Calculated properties

Formula	Symmetry	Case	Functional	Result
Ti3Ta3Si4	C2	-	DFT-r2SCAN	density of states N(E) averaged over approximately E_F ± 0.4 eV 0.341 states/eV per atom
La2Zr2O7	Fd-3m, No. 227	As substitutional on O (next to 4 La), 1 of 28 replaced	HSEsol	calculated maximum gap around the Fermi energy 2.417 eV; calculated E_LUMO − E_HOMO 1.365 eV; net μ_spin per cell 1 Bohr magnetons; maximum atom-resolved spin moment 0.470 Bohr magnetons